{"compound": "CdHgTe2", "system": "(001) film, about 12 Å thick (on the ordered crystal's own axes), with S for the outermost Te", "method": "r2SCAN meta-GGA", "ionization energy [eV]": 5.1}